Relaxed structures from a DFT study of the reaction CH3* → CH2* + H* on Ni/Si-terminated NiSi(111) precovered with 5.2 CH3 per nm²

They can include metastable forms and reference structures, such as a clean host or a free molecule. Learned potentials proposed many of the starting structures, and made any amorphous part.

A slab (C6H18Ni42Si48), relaxed in rev-vdW-DF2 with the first 51 atoms held:
114
Lattice="12.2077 0 0 -3.6401 9.4845 0 0 0 25" pbc="T T F"
Si 10.925 0.632 6
Si 5.643 3.794 6
Si 0.36 6.955 6
Ni 10.224 2.833 6.214
Ni 4.942 5.995 6.214
Ni -0.341 9.156 6.214
Si 5.426 0.475 6.349
Si 0.144 3.637 6.349
Si 7.069 6.798 6.349
Si 1.746 1.488 6.425
Si 8.671 4.65 6.425
Si 3.389 7.811 6.425
Ni 3.874 2.291 6.56
Ni -1.409 5.453 6.56
Ni 5.516 8.614 6.56
Si 8.455 1.331 6.774
Si 3.172 4.492 6.774
Si -2.11 7.654 6.774
Ni 6.365 2.25 7.511
Ni 1.083 5.412 7.511
Ni 8.008 8.573 7.511
Ni -0.119 1.743 7.78
Ni 6.806 4.905 7.78
Ni 1.523 8.066 7.78
Si 9.998 2.662 8.517
Si 4.716 5.824 8.517
Si -0.567 8.985 8.517
Ni 2.372 1.702 8.731
Ni 9.297 4.863 8.731
Ni 4.015 8.025 8.731
Si 6.102 0.357 8.942
Si 4.499 2.505 8.866
Si 0.82 3.518 8.942
Si -0.783 5.667 8.866
Si 7.745 6.68 8.942
Si 6.142 8.828 8.866
Ni 8.229 1.16 9.077
Ni 2.947 4.321 9.077
Ni -2.336 7.483 9.077
Si 0.603 0.2 9.291
Si 7.528 3.361 9.291
Si 2.246 6.522 9.291
Ni 10.721 1.119 10.028
Ni 5.438 4.28 10.028
Ni 0.156 7.441 10.028
Ni 4.236 0.612 10.296
Ni -1.046 3.773 10.296
Ni 5.879 6.934 10.296
Si 2.147 1.531 11.033
Si 9.072 4.692 11.033
Si 3.789 7.854 11.033
Ni 6.71 0.576 11.238
Ni 1.428 3.738 11.238
Ni 8.353 6.899 11.238
Si 8.865 1.355 11.449
Si 3.582 4.516 11.449
Si -1.701 7.677 11.449
Si 5.158 2.392 11.452
Ni 7.32 3.156 11.533
Si -0.125 5.553 11.452
Ni 2.038 6.318 11.533
Si 6.8 8.715 11.452
Ni -3.245 9.479 11.532
Si -0.307 2.215 11.751
Si 6.618 5.377 11.751
Si 1.335 8.538 11.751
Ni 9.729 3.118 12.708
Ni 4.447 6.279 12.707
Ni -0.836 9.44 12.708
Ni 3.283 2.642 12.848
Ni -2 5.803 12.848
Ni 4.925 8.965 12.848
Si 6.508 0.275 13.61
Ni 5.782 2.536 13.632
Si 1.226 3.437 13.61
Ni 0.5 5.698 13.631
Si 8.151 6.599 13.61
Ni 7.425 8.86 13.631
Si 0.898 0.314 13.824
Si 7.823 3.474 13.825
Si 2.542 6.636 13.825
Ni -0.57 1.94 13.909
Ni 6.356 5.101 13.909
Ni 1.074 8.262 13.909
Si 9.515 1.116 14.191
Si 4.232 4.277 14.192
Si -1.05 7.438 14.191
Si 4.158 1.037 14.316
Si -1.124 4.2 14.317
Si 5.801 7.361 14.316
C 8.946 1.254 16.026
C 3.664 4.414 16.027
C -1.62 7.573 16.025
H 8.034 0.668 16.207
C 3.87 1.046 16.199
H 2.755 3.825 16.209
C -1.411 4.21 16.199
H -2.522 6.972 16.208
C 5.515 7.372 16.199
H 8.746 2.294 16.316
H 3.461 5.453 16.317
H -1.838 8.61 16.314
H 2.849 1.378 16.443
H 9.772 4.532 16.444
H 4.495 7.706 16.444
H 4.021 0.041 16.619
H 10.957 3.207 16.62
H 5.665 6.367 16.619
H 9.752 0.866 16.668
H 4.588 1.728 16.676
H 4.473 4.029 16.669
H -0.701 4.9 16.675
H -0.807 7.201 16.669
H 6.235 8.053 16.675
